Calculated properties

At the HSE06 level, Re on Mo's site in free-standing monolayer MoS2 (2H) under 4% biaxial tension (remark: depends on the cell's size; a hybrid suits the metal reservoir poorly; not checked against measurements) shows a formation energy of the neutral defect relative to bulk hcp Re and bulk bcc Mo of 1.59 eV.
According to r2SCAN+rVV10, a single selenium vacancy in a freestanding 2H-WSe2 monolayer at a biaxial tensile strain of 4% (remark: not checked against measurements) has a charge-neutral formation energy relative to the elemental solid of Se of 3.63 eV, a neutral defect formation energy (W-rich) of 2.89 eV and a neutral defect formation energy (Se-rich) of 3.63 eV.
At the rev-vdW-DF2 level, Cr substitutional at the Mo site of freestanding single-layer 2H-MoTe2 (remark: its spin or shape changed in this method; a lower bound, as the guest's own compounds aren't counted; not checked against measurements) shows a neutral dopant formation energy in Mo-rich conditions with bcc Cr as the dopant reference of 0.65 eV and a neutral dopant formation energy in Te-rich conditions with bcc Cr as the dopant reference of 0.12 eV.
According to HSE06, NH on S's site in free-standing monolayer 1T-SnS2 (remark: a lower bound, as the guest's own compounds aren't counted; not checked against measurements) has a formation energy in the neutral charge state in the Sn-rich limit, with N and H referenced to gas-phase N2 and H2, respectively of -0.23 eV and a formation energy in the neutral charge state in the S-rich limit, with N and H referenced to gas-phase N2 and H2, respectively of 0.45 eV.
At the HSE06 level, substitutional point defect Nb_B in an unsupported h-BN monolayer (remark: depends on the cell's size; not checked against measurements) shows a ΔEf(D⁰) with bcc Nb and α-B reservoirs of 5.95 eV.
According to HSE06, Cl on S's site beside a vacancy of S across the layer in free-standing monolayer 2H-WS2 (remark: a lower bound, as the guest's own compounds aren't counted; not checked against measurements) has an E_f (q = 0, W-rich, μ_Cl from Cl2 gas) of 1.48 eV and an E_f (q = 0, S-rich, μ_Cl from Cl2 gas) of 4.23 eV.
At the rev-vdW-DF2 level, O interstitial within a freestanding 2H-MoSe2 monolayer (remark: not checked against measurements) shows a ΔHf(q = 0) vs O2 gas of -0.07 eV.
At the r2SCAN+rVV10 level, Pd-for-Pt substitution in a freestanding 1T-phase PtSe2 monolayer (remark: not checked against measurements) shows a formation energy when neutral (from fcc Pd and fcc Pt) of 0.47 eV.